Relaxed structures from a DFT study of these cases:
- a Ga vacancy with added 3 H near the interface of amorphous Al2O3 on β-Ga2O3(-201)
- a Ga vacancy near the interface of amorphous Al2O3 on β-Ga2O3(-201)

They can include metastable forms and reference structures, such as a clean host or a free molecule. Learned potentials proposed many of the starting structures, and made any amorphous part.

A periodic cell (Al48Ga59O162, charge +1), relaxed in r2SCAN:
269
Lattice="10.5862 0 0 0.3246 10.5813 0 0 0 25.3893" pbc="T T T"
Al 0.455 9.937 0.028
Ga 5.965 8.682 0.13
Ga 3.678 6.664 0.214
Ga 9.877 2.254 0.344
Ga 7.825 0.145 0.422
Ga 1.69 4.235 0.443
O 3.382 4.86 0.801
O 5.448 6.944 0.782
O 7.607 9.072 1.026
O 0.986 2.667 1.073
O 0.395 5.512 1.062
O 4.764 9.954 1.099
O 9.589 0.469 1.173
O 3.889 1.909 1.234
O 6.205 4.018 1.155
O 8.383 6.131 1.155
O 6.656 1.435 1.259
O 2.61 7.702 1.273
O 10.488 8.497 1.299
O 1.851 10.433 1.303
O 8.805 3.387 1.391
Ga 6.465 5.885 2.015
Ga 4.354 3.761 2.066
Ga 2.086 1.597 2.219
Ga 1.043 7.195 2.236
Ga 8.693 8.027 2.18
Ga 3.215 9.28 2.167
Ga 5.075 0.792 2.423
Ga 7.277 2.895 2.484
Ga 9.384 4.943 2.468
Ga 10.847 10.116 2.628
O 2.779 3.209 3.128
O 4.948 5.308 3.114
O 9.9 6.718 3.238
O 7.13 7.359 3.156
O 3.327 0.386 3.296
O 5.52 2.523 3.333
O 7.675 4.636 3.355
O 2.08 6.032 3.402
O 4.302 8.191 3.402
O 1.499 8.841 3.4
O 0.641 1.081 3.476
O 9.266 9.442 3.457
O 6.471 10.253 3.502
O 8.339 1.761 3.595
O 10.524 3.922 3.553
Ga 3.793 6.499 3.926
Ga 1.672 4.349 4.022
Ga 5.997 8.536 4.017
Ga 7.805 0.1 4.163
Ga 10.022 2.258 4.151
Ga 9.767 6.9 5.1
Ga 3.22 0.523 5.158
Ga 5.416 2.65 5.194
Ga 7.59 4.777 5.206
Ga 1.389 8.986 5.247
O 4.926 0.96 5.708
O 9.295 5.223 5.717
O 0.867 7.295 5.703
O 3.089 9.428 5.736
O 7.11 3.091 5.758
O 3.696 6.608 5.833
O 4.278 3.851 5.946
O 1.546 4.458 5.874
O 5.889 8.718 5.897
O 10.804 10.215 5.949
O 7.704 0.266 6.005
O 2.087 1.716 5.963
O 9.889 2.395 5.999
O 6.464 5.977 5.968
O 8.648 8.056 5.983
Ga 1.973 6.229 6.839
Ga 10.334 4.107 6.927
Ga 4.902 5.393 6.94
Ga 4.114 8.364 6.942
Ga 0.54 1.134 7.012
Ga 8.13 2.052 7.044
Ga 2.713 3.252 6.953
Ga 7.075 7.52 6.98
Ga 9.265 9.629 6.989
Ga 6.292 10.501 6.981
O 3.131 5.033 7.934
O 0.456 5.603 7.88
O 4.73 9.928 7.941
O 9.331 0.79 8.021
O 6.559 1.477 8.005
O 0.933 2.901 8.002
O 8.766 3.61 8.024
O 5.299 7.13 7.957
O 2.543 7.756 7.951
O 7.473 9.237 8.018
O 1.588 0.058 8.204
O 3.746 2.224 8.205
O 10.354 8.577 8.156
O 5.927 4.375 8.254
O 8.16 6.47 8.277
Ga 9.917 6.857 8.493
Ga 3.264 0.534 8.77
Ga 5.422 2.687 8.786
Ga 7.624 4.799 8.837
Ga 1.465 8.961 8.861
Ga 2.838 5.228 9.752
Ga 5.097 7.304 9.823
Ga 9.209 0.867 9.891
Ga 0.717 3.093 9.87
Ga 7.353 9.327 9.901
O 10.591 6.886 10.3
O 4.071 8.707 10.308
O 2.41 3.586 10.42
O 6.834 7.622 10.413
O 9.073 9.741 10.428
O 0.28 1.412 10.454
O 4.471 5.692 10.466
O 1.444 6.432 10.544
O 3.143 0.763 10.603
O 8.019 2.084 10.636
O 5.279 2.824 10.646
O 1.181 9.289 10.628
O 6.205 10.571 10.627
O 10.15 4.267 10.723
O 7.417 4.931 10.707
Ga 1.395 0.266 11.622
Ga 3.496 2.436 11.635
Ga 4.586 9.985 11.614
Ga 6.454 1.518 11.659
Ga 8.605 3.621 11.669
Ga 5.593 4.522 11.687
Ga 10.254 8.785 11.721
Ga 7.649 6.602 11.838
Ga 10.756 5.73 11.958
O 8.483 8.156 12.485
O 1.97 1.843 12.632
O 4.756 1.21 12.707
O 6.902 3.3 12.738
O 4.085 3.941 12.681
O 2.979 9.825 12.682
O 10.742 10.308 12.734
O 7.516 0.426 12.847
O 9.001 5.437 12.804
O 6.16 6.029 12.771
O 5.661 8.875 12.805
O 9.666 2.6 12.891
O 1.293 4.653 12.925
O 3.357 6.854 12.942
O 0.379 7.429 12.869
Ga 9.199 0.903 13.371
Ga 0.797 2.97 13.422
Ga 7.353 9.319 13.373
Ga 2.969 5.18 13.481
Ga 4.996 7.302 13.491
Al 2.782 9.726 14.402
Al 4.659 1.199 14.495
Al 6.858 3.371 14.533
Al 0.521 7.612 14.623
Al 9.1 5.481 14.652
O 6.284 1.75 15.01
O 4.454 10.138 14.961
O 8.508 3.859 15.117
O 2.139 8.227 15.134
O 1.293 0.218 15.189
O 9.067 0.979 15.214
O 5.638 4.509 15.23
O 10.743 5.936 15.161
O 7.255 9.472 15.231
O 0.722 2.887 15.252
O 2.862 5.025 15.295
O 7.974 6.68 15.318
O 5.294 7.375 15.332
O 3.519 2.284 15.366
O 9.965 8.744 15.42
Al 6.39 6.065 15.917
Al 1.86 1.699 16.022
Al 7.302 0.655 16.092
Al 4.05 3.872 16.104
Al 9.628 2.702 16.24
Al 5.552 9.045 16.159
Al 10.495 10.338 16.176
Al 8.437 8.297 16.431
Al 1.342 5.128 16.458
Al 2.337 8.295 16.932
O 5.654 0.118 17.084
O 7.957 2.212 17.121
O 0.084 1.342 17.154
O 10.461 4.151 17.208
O 8.704 10.173 17.235
O 1.51 6.768 17.345
O 6.733 8.079 17.342
O 3.934 9.043 17.261
O 2.632 4.137 17.447
O 6.904 5.247 17.396
O 1.024 9.416 17.481
O 2.597 1.024 17.564
O 5.087 3.488 17.693
O 9.298 7.189 17.705
Al 4.087 0.13 17.917
Al 6.961 3.407 18.1
Al 1.077 0.401 18.285
Al 8.183 5.949 18.363
Al 3.795 4.105 18.737
Al 0.329 7.425 18.667
Al 7.757 0.528 18.768
Al 10.19 4.108 18.935
O 8.436 4.259 18.996
Al 6.599 8.273 19.112
O 6.61 1.906 19.203
O 10.68 5.76 19.559
O 2.054 7.896 19.65
O 4.346 0.44 19.67
O 4.151 5.56 19.662
O 7.461 6.814 19.724
O 4.892 8.339 19.71
O 7.518 9.64 19.705
O 9.113 0.693 19.886
O 0.434 2.879 19.884
O 10.252 8.607 19.919
O 1.114 0.168 19.963
O 3.463 2.936 20.02
Al 3.576 7.173 20.114
Al 5.173 2.057 20.293
Al 1.915 3.079 20.835
Al 4.395 9.708 20.801
Al 10.523 1.286 20.926
Al 1.206 9.098 20.885
Al 8.992 9.609 20.9
O 5.791 3.713 20.967
Al 5.009 5.301 21.339
Al 0.308 5.827 21.306
Al 7.964 6.495 21.396
O 1.648 4.673 21.676
O 9.222 5.244 21.835
O 4.065 6.863 21.8
O 2.892 9.433 21.772
O 8.619 8.039 21.931
O 10.565 10.242 21.919
O 5.362 1.473 21.986
O 1.548 1.822 21.961
O 0.862 7.352 21.992
O 6.386 6.236 22.075
O 5.529 9.312 22.085
O 9.468 2.208 22.221
O 8.116 10.572 22.307
Al 6.133 0.07 22.753
Al 5.591 3.132 22.775
O 4.276 4.407 22.763
Al 5.464 7.639 22.832
Al 8.873 3.741 22.895
Al 9.236 0.648 23.228
Al 2.637 4.763 23.177
O 7.18 3.701 23.488
Al 3.092 9.41 23.567
Al 1.732 1.717 23.689
Al 0.961 7.374 23.736
Al 8.611 8.274 23.695
O 6.901 7.954 23.992
O 3.049 0.529 24.104
O 2.055 3.405 24.148
O 2.175 6.14 24.203
O 9.852 7.03 24.237
O 4.253 8.153 24.188
O 1.509 8.956 24.254
O 0.224 1.026 24.35
O 5.269 2.412 24.414
O 9.749 4.138 24.396
O 9.396 9.723 24.395
O 6.194 10.491 24.504
O 8.254 1.664 24.667
Al 4.486 0.963 25.152
Al 6.819 2.876 25.153
Al 9.577 5.643 25.294

A periodic cell (Al48Ga59O162, charge +1), relaxed in r2SCAN:
269
Lattice="10.5862 0 0 0.3246 10.5813 0 0 0 25.3893" pbc="T T T"
Al 0.466 9.927 0.016
Ga 5.978 8.683 0.115
Ga 3.68 6.659 0.189
Ga 9.891 2.238 0.348
Ga 7.834 0.14 0.408
Ga 1.697 4.227 0.447
O 3.387 4.856 0.798
O 5.454 6.939 0.755
O 7.614 9.069 1.022
O 0.995 2.66 1.082
O 6.223 4.02 1.147
O 0.408 5.513 1.057
O 8.405 6.134 1.137
O 4.771 9.946 1.085
O 9.599 0.458 1.171
O 6.667 1.429 1.249
O 3.889 1.904 1.227
O 2.618 7.69 1.261
O 10.5 8.479 1.285
O 1.858 10.42 1.299
O 8.826 3.377 1.388
Ga 6.465 5.878 1.988
Ga 4.355 3.757 2.064
Ga 3.227 9.265 2.147
Ga 2.096 1.591 2.225
Ga 1.052 7.179 2.222
Ga 8.706 8.007 2.161
Ga 5.089 0.775 2.395
Ga 9.401 4.935 2.45
Ga 7.295 2.885 2.464
Ga 10.865 10.097 2.618
O 2.781 3.205 3.144
O 4.957 5.301 3.105
O 7.138 7.338 3.129
O 9.91 6.697 3.243
O 3.34 0.368 3.282
O 5.532 2.509 3.299
O 7.697 4.615 3.348
O 2.085 6.02 3.398
O 4.309 8.176 3.385
O 1.506 8.814 3.394
O 9.284 9.417 3.437
O 0.651 1.061 3.478
O 6.479 10.238 3.49
O 8.348 1.751 3.592
O 10.535 3.915 3.554
Ga 3.795 6.489 3.918
Ga 1.672 4.352 4.043
Ga 6.009 8.513 3.986
Ga 7.825 0.075 4.126
Ga 10.035 2.248 4.139
Ga 3.246 0.465 5.141
Ga 5.438 2.608 5.144
Ga 9.785 6.857 5.112
Ga 7.625 4.725 5.193
Ga 1.411 8.92 5.24
O 4.942 0.936 5.689
O 9.316 5.181 5.735
O 0.881 7.24 5.725
O 3.106 9.379 5.724
O 7.112 3.051 5.755
O 3.692 6.574 5.828
O 4.279 3.799 5.867
O 1.527 4.458 5.915
O 5.903 8.665 5.867
O 7.742 0.213 5.969
O 2.112 1.658 5.954
O 9.917 2.365 5.992
O 6.485 5.915 5.954
O 8.652 8.014 5.963
O 10.835 10.14 5.972
Ga 4.895 5.36 6.834
Ga 2.732 3.2 6.873
Ga 1.926 6.211 6.95
Ga 4.121 8.328 6.949
Ga 6.311 10.417 6.893
Ga 0.561 1.079 6.999
Ga 8.18 1.985 6.97
Ga 10.326 4.111 6.99
Ga 7.088 7.461 6.969
Ga 9.29 9.546 6.991
O 3.192 4.936 7.877
O 5.297 7.072 7.944
O 4.754 9.922 7.886
O 9.368 0.75 7.988
O 6.647 1.347 7.973
O 0.964 2.866 7.976
O 8.729 3.555 8.007
O 0.413 5.614 8.031
O 2.546 7.73 7.953
O 7.47 9.181 7.972
O 1.613 0.028 8.225
O 10.342 8.505 8.221
O 3.768 2.229 8.266
O 5.846 4.28 8.27
O 8.131 6.405 8.255
Ga 3.305 0.464 8.803
Ga 5.543 2.5 8.764
Ga 7.574 4.75 8.811
Ga 9.841 6.839 8.764
Ga 1.471 8.933 8.869
Ga 3.67 4.447 9.546
Ga 9.179 0.894 9.837
Ga 0.799 2.998 9.821
Ga 5.066 7.293 9.815
Ga 7.23 9.365 9.824
O 4.022 8.648 10.286
O 0.259 1.367 10.444
O 6.822 7.654 10.406
O 8.929 9.817 10.361
O 2.453 3.502 10.462
O 4.671 5.602 10.479
O 5.774 0.013 10.586
O 3.086 0.693 10.64
O 7.943 2.066 10.595
O 5.224 2.838 10.592
O 10.121 4.149 10.564
O 1.122 9.17 10.645
O 7.465 4.908 10.697
O 9.935 6.974 10.67
Ga 10.052 8.833 11.532
Ga 8.557 3.553 11.61
Ga 4.49 9.861 11.6
Ga 1.344 0.173 11.65
Ga 6.393 1.469 11.657
Ga 3.479 2.342 11.719
Ga 10.605 5.555 11.681
Ga 7.753 6.657 11.747
Ga 5.671 4.541 11.779
O 8.53 8.181 12.593
O 10.626 10.309 12.636
O 4.736 1.216 12.721
O 1.917 1.806 12.655
O 6.893 3.298 12.725
O 4.1 3.92 12.667
O 1.263 4.622 12.697
O 7.478 0.436 12.845
O 9.057 5.468 12.786
O 6.257 6.082 12.781
O 3.469 6.796 12.756
O 5.66 8.898 12.811
O 2.913 9.765 12.758
O 9.637 2.614 12.874
O 1.308 6.942 12.887
O 0.584 7.912 13.272
Ga 9.163 0.909 13.377
Ga 0.772 2.979 13.382
Ga 2.935 5.167 13.361
Ga 7.342 9.332 13.415
Ga 5.037 7.321 13.501
Al 4.647 1.204 14.509
Al 6.845 3.393 14.528
Al 2.745 9.741 14.504
Al 9.066 5.546 14.608
O 6.268 1.779 14.983
O 4.432 10.167 14.994
O 1.233 0.319 15.145
O 8.491 3.912 15.067
O 10.725 5.886 15.139
O 9.055 1.039 15.216
O 0.799 3.086 15.246
O 5.619 4.546 15.182
O 2.811 5 15.168
O 3.505 2.312 15.332
O 7.946 6.718 15.318
O 5.268 7.412 15.344
O 7.242 9.514 15.263
O 2.255 8.317 15.425
Al 0.652 7.553 15.524
O 9.95 8.771 15.621
Al 6.364 6.091 15.893
Al 1.855 1.747 16.001
Al 4.035 3.908 16.038
Al 7.237 0.723 16.144
Al 9.509 2.753 16.249
Al 1.233 4.766 16.21
Al 5.491 9.112 16.205
Al 10.478 10.432 16.237
Al 8.348 8.383 16.475
O 5.631 0.224 17.065
O 0.062 1.493 17.118
O 7.88 2.322 17.055
O 10.354 4.153 17.194
O 1.203 7.013 17.221
O 8.649 10.287 17.28
O 2.566 4.183 17.367
O 6.811 5.278 17.391
O 6.685 8.159 17.366
Al 2.359 8.453 17.36
O 3.986 9.176 17.388
O 1.028 9.654 17.512
O 2.585 1.161 17.571
O 5.011 3.519 17.634
O 9.152 7.204 17.731
Al 4.092 0.275 17.937
Al 6.88 3.43 18.091
Al 1.039 0.613 18.326
Al 8.069 5.951 18.377
Al 3.726 4.134 18.681
Al 10.716 7.404 18.664
Al 7.743 0.572 18.854
Al 10.134 4.125 18.928
O 8.377 4.286 18.992
Al 6.597 8.314 19.138
O 6.575 1.949 19.177
O 2.204 8.006 19.373
O 10.672 5.765 19.541
O 4.119 5.58 19.619
O 4.345 0.5 19.692
O 7.407 6.827 19.746
O 4.926 8.37 19.748
O 7.524 9.66 19.739
O 0.425 2.898 19.844
O 9.12 0.721 19.892
O 10.305 8.609 19.902
O 1.152 0.244 19.974
O 3.437 2.977 19.985
Al 3.612 7.208 20.084
Al 5.176 2.108 20.3
Al 1.9 3.092 20.82
Al 1.216 9.174 20.815
Al 4.397 9.748 20.793
Al 10.491 1.307 20.925
Al 9.036 9.629 20.879
O 5.78 3.749 20.962
Al 4.985 5.315 21.328
Al 0.297 5.836 21.296
Al 7.945 6.504 21.408
O 1.625 4.674 21.669
O 2.884 9.424 21.728
O 9.215 5.251 21.82
O 4.052 6.876 21.771
O 0.934 7.35 21.926
O 8.64 8.037 21.908
O 10.58 10.249 21.91
O 5.388 1.505 21.985
O 1.542 1.851 21.96
O 6.367 6.244 22.088
O 5.501 9.351 22.104
O 9.473 2.222 22.236
O 8.13 10.558 22.321
Al 6.146 0.092 22.75
Al 5.593 3.164 22.772
O 4.261 4.422 22.759
Al 5.46 7.658 22.82
Al 8.88 3.751 22.897
Al 9.243 0.66 23.227
Al 2.62 4.761 23.168
O 7.185 3.715 23.487
Al 3.102 9.416 23.532
Al 1.732 1.724 23.679
Al 0.987 7.388 23.677
Al 8.621 8.299 23.662
O 6.911 7.978 23.971
O 3.057 0.535 24.077
O 2.052 3.408 24.152
O 2.18 6.148 24.188
O 9.878 7.047 24.194
O 4.25 8.154 24.17
O 1.522 8.963 24.227
O 0.234 1.026 24.352
O 5.269 2.432 24.411
O 9.759 4.163 24.387
O 9.411 9.728 24.394
O 6.205 10.509 24.503
O 8.265 1.671 24.666
Al 4.489 0.976 25.132
Al 6.828 2.881 25.14
Al 9.604 5.671 25.271

A periodic cell (Al48Ga59O162, charge +1), relaxed in r2SCAN:
269
Lattice="10.5862 0 0 0.3246 10.5813 0 0 0 25.3893" pbc="T T T"
Al 0.456 9.93 0.03
Ga 5.961 8.679 0.124
Ga 3.673 6.654 0.216
Ga 9.877 2.248 0.348
Ga 7.822 0.14 0.42
Ga 1.69 4.227 0.455
O 3.379 4.851 0.814
O 5.443 6.934 0.772
O 7.605 9.065 1.021
O 0.985 2.659 1.08
O 0.4 5.505 1.067
O 4.761 9.951 1.095
O 9.588 0.462 1.173
O 3.882 1.912 1.236
O 6.205 4.015 1.157
O 8.39 6.119 1.151
O 6.653 1.433 1.257
O 2.6 7.689 1.273
O 10.485 8.481 1.295
O 1.842 10.424 1.307
O 8.804 3.379 1.392
Ga 6.459 5.866 1.998
Ga 4.341 3.752 2.083
Ga 2.076 1.595 2.227
Ga 1.035 7.179 2.245
Ga 8.697 8.009 2.169
Ga 3.207 9.268 2.155
Ga 5.072 0.788 2.413
Ga 7.273 2.886 2.486
Ga 9.382 4.934 2.478
Ga 10.841 10.105 2.629
O 4.944 5.297 3.117
O 7.129 7.335 3.122
O 2.764 3.2 3.164
O 3.315 0.377 3.277
O 5.506 2.515 3.332
O 9.896 6.701 3.254
O 7.672 4.616 3.357
O 2.072 6.013 3.41
O 4.289 8.178 3.389
O 1.481 8.821 3.401
O 9.256 9.43 3.44
O 0.636 1.066 3.493
O 6.465 10.248 3.49
O 8.335 1.75 3.594
O 10.525 3.91 3.559
Ga 3.783 6.485 3.924
Ga 6.002 8.516 3.961
Ga 1.659 4.347 4.075
Ga 7.804 0.085 4.153
Ga 10.013 2.252 4.158
Ga 3.181 0.514 5.122
Ga 9.76 6.86 5.131
Ga 5.374 2.625 5.193
Ga 7.566 4.734 5.207
Ga 1.354 8.953 5.248
O 4.884 0.935 5.701
O 9.271 5.182 5.716
O 0.861 7.261 5.725
O 3.056 9.42 5.71
O 7.071 3.051 5.754
O 3.671 6.578 5.831
O 5.903 8.655 5.828
O 1.49 4.467 5.936
O 8.62 8.036 5.949
O 10.75 10.163 5.948
O 7.691 0.247 5.993
O 2.072 1.68 6.006
O 9.871 2.38 6.006
O 4.214 3.792 5.971
O 6.41 5.911 5.954
Ga 4.112 8.283 6.814
Ga 4.848 5.34 6.942
Ga 7.066 7.46 6.936
Ga 6.301 10.444 6.905
Ga 0.469 1.112 6.988
Ga 8.087 2.013 7.041
Ga 2.655 3.24 7.005
Ga 10.279 4.117 6.994
Ga 1.892 6.228 6.959
Ga 9.243 9.558 7.015
O 4.78 9.79 7.832
O 5.279 7.108 7.919
O 2.559 7.774 7.949
O 9.308 0.774 8.019
O 6.513 1.419 8.012
O 0.917 2.898 8.023
O 8.705 3.57 8.009
O 3.105 5.015 7.971
O 0.32 5.655 7.97
O 7.469 9.225 7.996
O 8.065 6.414 8.219
O 10.288 8.488 8.215
O 1.815 10.576 8.152
O 3.678 2.124 8.281
O 5.846 4.295 8.255
Ga 3.234 0.372 8.437
Ga 5.373 2.607 8.823
Ga 7.545 4.755 8.799
Ga 9.765 6.834 8.81
Ga 1.394 8.891 8.867
Ga 5.12 7.412 9.733
Ga 2.931 5.26 9.837
Ga 9.241 0.921 9.888
Ga 0.829 3.058 9.9
Ga 7.316 9.452 9.867
O 3.551 10.273 10.225
O 0.375 1.341 10.418
O 2.556 3.521 10.391
O 1.566 6.32 10.369
O 6.765 7.784 10.432
O 4.582 5.812 10.461
O 3.962 8.831 10.479
O 8.997 9.857 10.461
O 8.069 2.156 10.631
O 10.22 4.246 10.64
O 1.078 9.19 10.636
O 5.853 0.078 10.699
O 5.261 2.846 10.688
O 7.426 4.929 10.664
O 9.558 6.994 10.652
Ga 1.291 0.142 11.682
Ga 6.525 1.616 11.661
Ga 8.683 3.71 11.674
Ga 5.709 4.656 11.683
Ga 0.269 5.851 11.687
Ga 7.872 6.681 11.683
Ga 10.111 8.716 11.67
Ga 3.564 2.674 11.789
Ga 4.707 10.093 11.881
O 2.003 1.874 12.468
O 8.496 8.21 12.65
O 4.703 1.293 12.733
O 6.923 3.333 12.736
O 4.17 4.144 12.725
O 6.344 6.126 12.72
O 2.992 9.927 12.715
O 10.686 10.269 12.736
O 9.734 2.602 12.836
O 1.336 4.721 12.819
O 9.079 5.399 12.769
O 0.442 7.451 12.842
O 7.506 0.511 12.889
O 3.456 6.976 12.948
O 5.718 8.932 12.901
Ga 0.852 3.036 13.35
Ga 9.22 0.941 13.372
Ga 7.405 9.393 13.449
Ga 2.938 5.343 13.479
Ga 5.135 7.288 13.491
Al 2.81 9.759 14.434
Al 6.886 3.413 14.532
Al 4.671 1.248 14.556
Al 9.144 5.51 14.583
Al 0.539 7.652 14.598
O 6.297 1.794 15.022
O 4.481 10.182 14.978
O 8.542 3.891 15.089
O 0.19 5.976 15.146
O 2.156 8.26 15.141
O 1.313 0.264 15.177
O 9.093 1.016 15.214
O 0.75 2.928 15.186
O 5.671 4.558 15.228
O 2.87 5.092 15.282
O 8.031 6.699 15.33
O 5.353 7.402 15.342
O 7.288 9.526 15.287
O 3.521 2.349 15.355
O 9.993 8.779 15.429
Al 6.447 6.095 15.929
Al 1.859 1.751 16.017
Al 7.329 0.705 16.119
Al 4.065 3.938 16.088
Al 9.648 2.751 16.204
Al 5.585 9.075 16.18
Al 10.524 10.378 16.175
Al 1.359 5.179 16.445
Al 8.476 8.316 16.441
Al 2.351 8.332 16.94
O 5.675 0.154 17.104
O 0.129 1.404 17.133
O 7.979 2.27 17.093
O 10.496 4.178 17.189
O 3.954 9.072 17.266
O 8.74 10.224 17.259
O 2.661 4.186 17.43
O 6.934 5.271 17.408
O 1.526 6.805 17.352
O 6.767 8.104 17.357
O 1.053 9.473 17.475
O 2.626 1.069 17.555
O 5.11 3.518 17.683
O 9.327 7.213 17.722
Al 4.103 0.159 17.922
Al 6.986 3.433 18.094
Al 1.105 0.454 18.282
Al 8.218 5.965 18.373
Al 3.815 4.123 18.728
Al 0.351 7.433 18.685
Al 7.769 0.527 18.794
Al 10.223 4.117 18.918
O 8.47 4.273 18.993
Al 6.618 8.279 19.125
O 6.637 1.923 19.197
O 10.707 5.765 19.56
O 4.363 0.456 19.675
O 4.165 5.572 19.665
O 7.484 6.822 19.732
O 2.072 7.915 19.652
O 4.909 8.349 19.714
O 7.535 9.644 19.724
O 9.129 0.704 19.901
O 0.459 2.888 19.873
O 10.271 8.619 19.927
O 1.131 0.192 19.958
O 3.482 2.95 20.01
Al 3.592 7.185 20.117
Al 5.197 2.073 20.291
Al 1.937 3.087 20.832
Al 4.412 9.721 20.802
Al 10.542 1.298 20.93
Al 1.226 9.121 20.881
Al 9.013 9.609 20.914
O 5.807 3.724 20.97
Al 5.019 5.309 21.341
Al 0.322 5.827 21.31
Al 7.978 6.499 21.404
O 1.661 4.674 21.68
O 9.236 5.247 21.839
O 4.076 6.872 21.803
O 2.906 9.447 21.77
O 8.636 8.04 21.941
O 10.586 10.251 21.923
O 5.383 1.482 21.984
O 1.562 1.834 21.962
O 0.878 7.351 21.994
O 6.397 6.243 22.076
O 5.544 9.32 22.085
O 9.483 2.213 22.224
O 8.132 10.577 22.31
Al 6.148 0.077 22.754
Al 5.604 3.14 22.776
O 4.285 4.41 22.764
Al 5.473 7.646 22.832
Al 8.884 3.745 22.897
Al 9.249 0.651 23.232
Al 2.647 4.762 23.183
O 7.192 3.705 23.493
Al 3.1 9.416 23.567
Al 1.736 1.722 23.691
Al 0.973 7.375 23.737
Al 8.621 8.27 23.703
O 6.909 7.955 23.993
O 3.054 0.536 24.104
O 2.06 3.408 24.157
O 2.192 6.144 24.206
O 9.864 7.025 24.24
O 4.263 8.166 24.188
O 1.518 8.958 24.254
O 0.23 1.027 24.353
O 5.275 2.418 24.414
O 9.761 4.133 24.399
O 9.405 9.72 24.395
O 6.2 10.497 24.504
O 8.258 1.661 24.668
Al 4.491 0.971 25.15
Al 6.826 2.878 25.156
Al 9.588 5.637 25.297
